DFT results

At the rVV10 level, ZrS$_2$Br$_2$ [No. 12] shows a bulk modulus of 24 GPa.

At the r²SCAN+D3(BJ) level, HfZr$_2$S$_2$Se$_4$ [No. 156] ((0001) in-plane biaxial strain of +0.75%) shows a strain normal to the (0001) plane of -0.346 %.

At the HSE level, intermetallic MoCo [No. 51] shows a density of states within about 0.4 eV of the Fermi level of 0.659 states/eV per atom.

At the r²SCAN level, MgBe2SeS2 [Cc] (+2.4% uniaxial strain along [001], other dimensions held) shows a lowest optical phonon at the zone centre (negative if imaginary) of 96.63 cm⁻¹.